Task: estimate the r²SCAN result for S_O-Li_i in wurtzite zinc(II) oxide (P63mc, hexagonal).
Answer: binding energy (positive if they attract) (S_O(0) + Li_i(+1) → S_O–Li_i(+1)) 0.13 eV

Q: What does HSE give for Ba on Hf's site next to La on Hf's site in monoclinic HfO2 (P21/c) (remark: the host may rearrange around Ba_Hf–La_Hf(0); the host may rearrange around Ba_Hf(0))?
A: The binding energy (positive if they attract) (between neutral defects) is 0.37 eV.

Q: What does r²SCAN give for F on O's site next to N on O's site in monoclinic ZrO2 (P21/c) (remark: F_O–N_O(+5) may not be converged)?
A: The binding energy (positive if they attract) (F_O(+1) + N_O(+4) → F_O–N_O(+5)) is -0.53 eV.

Q: What does HSE give for Ge on La's site next to Y on La's site in hexagonal La2O3 (P-3m1) (remark: Ge_La–Y_La(-1) has rearranged away from the named sites; the host may rearrange around Ge_La–Y_La(-1))?
A: The binding energy (positive if they attract) (Ge_La(-1) + Y_La(0) → Ge_La–Y_La(-1)) is 0.12 eV.

Q: What does HSE give for Al_Hf-Sr_Hf in ordered Hf0.5Zr0.5O2 (Pc, monoclinic) (ordered alloy structure) (remark: the host may rearrange around Al_Hf–Sr_Hf(0); the host may rearrange around Al_Hf(+1); the host may rearrange around Sr_Hf(+2))?
A: The binding energy (positive if they attract) (Fermi level at the host's own trapped hole's level) is 0.45 eV.

Q: What does r²SCAN give for Sb_Si-Si_i in c-silicon?
A: The binding energy (positive if they attract) (Sb_Si(+1) + Si_i(+2) → Sb_Si–Si_i(+3)) is -0.71 eV, the binding energy (positive if they attract) (Sb_Si(+1) + Si_i(+1) → Sb_Si–Si_i(+2)) is -0.26 eV and the binding energy (positive if they attract) (Sb_Si(+1) + Si_i(-1) → Sb_Si–Si_i(0)) is 0.22 eV.

Task: estimate the HSE result for N on O's site next to Nb on Sn's site in rutile SnO2 (P42/mnm).
Answer: binding energy (positive if they attract) (Fermi level at mid-gap) -0.13 eV, binding energy (positive if they attract) (Fermi level at the conduction band's bottom) 0.94 eV and binding energy (positive if they attract) (between neutral defects) 1.29 eV

Task: estimate the HSE result for Sb on Ge's site next to interstitial F in diamond-cubic Ge (Fd-3m).
Answer: binding energy (positive if they attract) (Fermi level at the valence band's top) 0.17 eV, binding energy (positive if they attract) (Fermi level at mid-gap) 0.41 eV, binding energy (positive if they attract) (Fermi level at the conduction band's bottom) 0.41 eV and binding energy (positive if they attract) (between neutral defects) 1.16 eV

Q: What does HSE give for Ca on Al's site next to Li on Al's site in wurtzite AlN (P63mc) (remark: the host may rearrange around Ca_Al–Li_Al(+2))?
A: The binding energy (positive if they attract) (Fermi level at the valence band's top) is 0.93 eV.

Task: estimate the r²SCAN result for Si on Ga's site next to Si on Ga's site in beta-Ga2O3 (C2/m).
Answer: binding energy (positive if they attract) (Si_Ga(+1) + Si_Ga(+1) → Si_Ga–Si_Ga(+2)) -0.30 eV

Q: What does r²SCAN give for S_C-O_i in 4H-silicon carbide (P63mc, hexagonal)?
A: The binding energy (positive if they attract) (S_C(+2) + O_i(-2) → S_C–O_i(0)) is 2.01 eV.

Task: estimate the HSE result for La_Al-Zn_Al in alpha-aluminum oxide (R-3c, rhombohedral) (remark: La_Al–Zn_Al(+3) may not be converged; the host may rearrange around La_Al–Zn_Al(+3)).
Answer: binding energy (positive if they attract) (La_Al(+2) + Zn_Al(+1) → La_Al–Zn_Al(+3)) 0.17 eV

Task: estimate the HSE result for Mg on Zn's site next to interstitial H in InGaZnO4 (P2/m) (an ordered alloy).
Answer: binding energy (positive if they attract) (Fermi level at the valence band's top) 0.01 eV, binding energy (positive if they attract) (Fermi level at mid-gap) 0.01 eV, binding energy (positive if they attract) (Fermi level at the conduction band's bottom) 0.01 eV and binding energy (positive if they attract) (between neutral defects) 0.01 eV

Q: What does HSE give for Zn on Ga's site next to a vacancy of Ga in zinc-blende GaSb (F-43m) (remark: the host may rearrange around Zn_Ga–v_Ga(0))?
A: The binding energy (positive if they attract) (Fermi level at the valence band's top) is 0.33 eV and the binding energy (positive if they attract) (between neutral defects) is 0.33 eV.

Task: estimate the PBE0 result for As_Si-S_O in α-quartz silicon dioxide.
Answer: binding energy (positive if they attract) (As_Si(+1) + S_O(0) → As_Si–S_O(+1)) 1.00 eV, binding energy (positive if they attract) (As_Si(0) + S_O(0) → As_Si–S_O(0)) 1.16 eV and binding energy (positive if they attract) (As_Si(-1) + S_O(0) → As_Si–S_O(-1)) 1.19 eV

Task: estimate the HSE result for O_N-F_i in wurtzite gallium(III) nitride (P63mc, hexagonal) (remark: O_N–F_i(+2) can rearrange into a lower defect; F_i can rearrange into a lower defect).
Answer: binding energy (positive if they attract) (O_N(+1) + F_i(+1) → O_N–F_i(+2)) -0.25 eV